Computed values

hexagonal MoNbPt<sub>6</sub> in P-6m2, #187 by DFT (PBEsol) -> enthalpy of formation -0.47 eV per atom
orthorhombic AgGaSSe in I2<sub>1</sub>2<sub>1</sub>2<sub>1</sub>, #24 by DFT (PBE) -> enthalpy of formation -0.48 eV per atom
B2NP in P3m1 by DFT (PBEsol) -> enthalpy of formation -0.32 eV per atom
monoclinic GeRu<sub>2</sub>Si in P2<sub>1</sub>, #4 by DFT (PBE) -> enthalpy of formation -0.43 eV per atom
wurtzite AlAs in P6<sub>3</sub>mc, #186 by PET-MAD-S 1.6+D3(BJ) (machine-learned potential) -> enthalpy of formation -0.59 eV per atom; vs expt.: AlAs (F-43m): formation enthalpy -28 kcal/mol
rhombohedral Al<sub>6</sub>As<sub>5</sub>GaSb<sub>2</sub> in R3m, #160 by PET-MAD-S 1.6 (machine-learned potential) -> enthalpy of formation -0.46 eV per atom
rhombohedral CaN<sub>2</sub>ScTl in R3m, #160 by PET-MAD-S 1.6 (machine-learned potential) -> enthalpy of formation -0.96 eV per atom
trigonal AuIn<sub>2</sub>Ni<sub>3</sub> in P-3m1, #164 by DFT (PBE) -> enthalpy of formation -0.11 eV per atom
tetragonal BaBiNaO<sub>6</sub>Zr in P4/nmm, #129 by r2SCAN meta-GGA -> enthalpy of formation -2.45 eV per atom
rhombohedral AlLuO<sub>6</sub>ScY in R3, #146 by r2SCAN meta-GGA -> enthalpy of formation -3.64 eV per atom
YSc2Al3N6 in Amm2 by DFT (PBEsol) -> enthalpy of formation -1.46 eV per atom
trigonal HgS<sub>2</sub>Zn in P3m1, #156 by MACE-MPA-0+D3(BJ) (machine-learned potential) -> enthalpy of formation -0.50 eV per atom
cubic InO<sub>6</sub>Sr<sub>2</sub>V in Fm-3m, #225 by TPSS (remark: doubtful: it includes the strain energy of another functional's geometry) -> enthalpy of formation -2.46 eV per atom
B6N5As in R32 by r2SCAN meta-GGA (remark: doubtful: it includes the strain energy of another functional's geometry) -> enthalpy of formation -0.72 eV per atom
Cu3CSe in Pmmm by DFT-LDA -> enthalpy of formation 0.54 eV per atom
Cd3SnS4 in Pm-3m by PET-OMAD-S (machine-learned potential) -> enthalpy of formation -0.52 eV per atom